Calculated properties

Mn4Ni7Si6 (space group Im-3m)
functional: r²SCAN
magnetic moment: 0.0 μB/atom

Mg2SiS4 (space group Fd-3m)
functional: r2SCAN+rVV10
calculated density: 2.61 g/cm^3
energy relative to competing phases: 130 meV/atom
energy of cohesion: 4.17 eV/atom

BeTe (space group F-43m)
functional: an optimally tuned hybrid with spin-orbit coupling
calculated band-gap energy: 2.8 eV
measured: band gap = 2.8 eV (indirect)

K3Ni2TaO6 (space group C2/m), (010) surface
functional: r2SCAN+U
surface energy: 0.6 J m⁻²